First-principles data

r2SCAN predicts that PdIrO4 (space group P2/m) has a site magnetic moment (max.) of 0.42 μB, a μ_0M_s of 0.00 T, a magnitude of the spin polarization at the Fermi level of 0.00 % and a lowest energy among non-FM spin configurations, referenced to FM of -14 meV per magnetic atom.

r2SCAN predicts that ScSb5O14 (space group #4) has a modulus of rigidity of 92 GPa and an elastic modulus (E) of 232 GPa.

r2SCAN predicts that PrClF2 (space group #11) has a modulus of rigidity of 25 GPa and an elastic modulus (E) of 63 GPa.

r2SCAN+U predicts that the (100) face of V4O9 (vanadium oxide) (space group #15) (on: cation) (remark: with the H2O split) has an adsorption energy for H2O bound to a cationic metal or metalloid centre of -1.45 eV and an adsorption energy difference (H2O minus NH3) at a metal or metalloid cation site of 0.20 eV.